Nb_Hf in monoclinic Hf₃N₄ (C2/m) (most favourable growth environment for this defect, position 4i, (x, y, z) = (0.23, 0, 0.73)) was studied in r2SCAN with HSE06 band edges (remark: further charges may be stable), where its formation energy with Fermi level at valence band top (charge +1) equals -1.36 eV and its formation energy with Fermi level at valence band top (charge 0) equals 0.52 eV.

Within r2SCAN with HSE06 band edges, Mn on Zn's site in BaZnO2 (P3121) (in the growth that favours it most) is found to have a formation energy with Fermi level in mid gap of 0.23 eV.

Within HSE06, monoclinic Co₂MnO₆ (C2/m) is found to have a sizes of the largest moments within atomic spheres (Mn) of 2.66 μB and a sizes of the largest moments within atomic spheres (Co) of 1.06 μB.

Within r2SCAN+rVV10, tetragonal BaAu₂P (I-4m2) is found to have a field gradient Vzz (Au) of 45.8 ×10²¹ V/m² and a field gradient's asymmetry (Au) of 0.66.